Computed values

Task: estimate the B3LYP-D4/C-PCM with no outer waters result for the [NbO(C₂H₄NO₂)(C₂H₅NO₂)(OH)₂] species in an aqueous medium (distorted octahedral, singlet, ligand bound by 1 amine N and 2 carboxyl O, protonated at amine N; ligand, in any protonation state: glycinate).
Answer: O-H bond distance (most positive H) 0.970 angstrom, zero-point vibrational energy (ZPVE) 479.3 kJ/mol and CN of Nb 6

Q: What does B3LYP-D4/C-PCM with no outer waters give for the [CrO₃(C₂H₄O₂)] species in an aqueous medium (tetrahedral, singlet, ligand bound by 1 carboxyl O, protonated at carboxyl O; ligand, in any protonation state: acetate)?
A: The O-H bond distance (most positive H) is 0.990 angstrom, the zero-point vibrational energy (ZPVE) is 190.6 kJ/mol and the CN of Cr is 4.

Q: What does B3LYP-D4/C-PCM with no outer waters give for aqueous [Ag(NO3)(OH)]⁻ (linear, singlet, ligand bound by 1 O; ligand, in any protonation state: nitrate)?
A: The O-H bond distance (most positive H) is 0.969 angstrom, the zero-point vibrational energy (ZPVE) is 70.2 kJ/mol and the CN of Ag is 2.

Q: What does B3LYP-D4/C-PCM with no outer waters give for [Ce(C₂O₄)(H₂O)₇]⁺(aq) (capped square antiprismatic, doublet, ligand bound by 2 carboxyl O; ligand, in any protonation state: oxalate)?
A: The O-H bond distance (most positive H) is 0.971 angstrom, the zero-point vibrational energy (ZPVE) is 500.9 kJ/mol and the CN of Ce is 9.

Q: What does B3LYP-D4/C-PCM with no outer waters give for aqueous [Ru(HSO4)(H2O)5]⁺ (octahedral, singlet, ligand bound by 1 sulfuryl O, protonated at sulfuryl O; ligand, in any protonation state: sulfate)?
A: The O-H bond distance (most positive H) is 0.974 angstrom, the zero-point vibrational energy (ZPVE) is 412.2 kJ/mol and the CN of Ru is 6.

Q: What does B3LYP-D4/C-PCM with no outer waters give for the [SbBr(OH)₂(H₂O)] species in an aqueous medium (disphenoidal geometry, multiplicity 1)?
A: The O-H bond distance (most positive H) is 0.973 angstrom, the zero-point vibrational energy (ZPVE) is 130.4 kJ/mol and the CN of Sb is 4.

Q: What does B3LYP-D4/C-PCM with no outer waters give for [Co(C₆H₈N₃O₂)(H₂O)₃]⁺(aq) (octahedral, quartet, ligand bound by 1 amine N, 1 carboxyl O and 1 ring N, protonated at ring N; ligand, in any protonation state: L-histidinate)?
A: The O-H bond distance (most positive H) is 0.971 angstrom, the zero-point vibrational energy (ZPVE) is 590.2 kJ/mol and the CN of Co is 6.

Task: estimate the B3LYP-D4/C-PCM with no outer waters result for the aqueous [V(NH₃)(OH)(H₂O)₄]²⁺ ion (octahedral, S = 1).
Answer: O-H bond distance (most positive H) 0.972 angstrom, zero-point vibrational energy (ZPVE) 395.9 kJ/mol and CN of V 6

Q: What does B3LYP-D4/C-PCM with no outer waters give for [Ru(C₃H₃O₄)(H₂O)₄]⁺(aq) (octahedral, singlet, ligand bound by 2 carboxyl O, protonated at carboxyl O; ligand, in any protonation state: malonate)?
A: The O-H bond distance (most positive H) is 0.978 angstrom, the zero-point vibrational energy (ZPVE) is 441.1 kJ/mol and the CN of Ru is 6.

Task: estimate the B3LYP-D4/C-PCM with no outer waters result for [TaO(C₇H₄O₃)(OH)₂(H₂O)]- (solvent: water) (distorted octahedral, singlet, ligand bound by 1 carboxyl O and 1 phenolic O; ligand, in any protonation state: salicylate).
Answer: O-H bond distance (most positive H) 0.971 angstrom, zero-point vibrational energy (ZPVE) 393.8 kJ/mol and CN of Ta 6

Q: What does B3LYP-D4/C-PCM with no outer waters give for the aqueous [Pb(C₂H₇NO)₂(H₂O)]²⁺ ion (roughly square pyramidal, singlet, ligand bound by 2 alcohol OH and 2 amine N, protonated at coordinated alcohol O ×2; ligand, in any protonation state: ethanolamine)?
A: The O-H bond distance (most positive H) is 0.970 angstrom, the zero-point vibrational energy (ZPVE) is 587.7 kJ/mol and the CN of Pb is 5.

Q: What does B3LYP-D4/C-PCM with no outer waters give for the aqueous [Rh(NH₃)(OH)(H₂O)₄]²⁺ ion (singlet with an octahedral ligand arrangement)?
A: The O-H bond distance (most positive H) is 0.975 angstrom, the zero-point vibrational energy (ZPVE) is 408.2 kJ/mol and the CN of Rh is 6.

Q: What does B3LYP-D4/C-PCM with no outer waters give for [Hf(C₂O₄)(OH)(H₂O)₄]⁺(aq) (pentagonal bipyramidal, singlet, ligand bound by 2 carboxyl O; ligand, in any protonation state: oxalate)?
A: The O-H bond distance (most positive H) is 0.972 angstrom, the zero-point vibrational energy (ZPVE) is 357.9 kJ/mol and the CN of Hf is 7.

Q: What does B3LYP-D4/C-PCM with no outer waters give for [Ge(C₆H₅O₇)]- (solvent: water) (distorted trigonal pyramidal, singlet, ligand bound by 1 alcohol O and 2 carboxyl O, protonated at carboxyl O; ligand, in any protonation state: citrate)?
A: The O-H bond distance (most positive H) is 1.007 angstrom, the zero-point vibrational energy (ZPVE) is 310.5 kJ/mol and the CN of Ge is 3.

Task: estimate the B3LYP-D4/C-PCM with no outer waters result for aqueous [Hf(C6H5O7)(H2O)5]⁺ (square antiprismatic, singlet, ligand bound by 1 alcohol O and 2 carboxyl O, protonated at carboxyl O; ligand, in any protonation state: citrate).
Answer: O-H bond distance (most positive H) 0.972 angstrom, zero-point vibrational energy (ZPVE) 639.0 kJ/mol and CN of Hf 8

Q: What does B3LYP-D4/C-PCM with no outer waters give for [Ce(C₈H₄O₄)(H₂O)₈]⁺(aq) (tricapped trigonal prismatic, doublet, ligand bound by 1 carboxyl O; ligand, in any protonation state: phthalate)?
A: The O-H bond distance (most positive H) is 0.970 angstrom, the zero-point vibrational energy (ZPVE) is 790.1 kJ/mol and the CN of Ce is 9.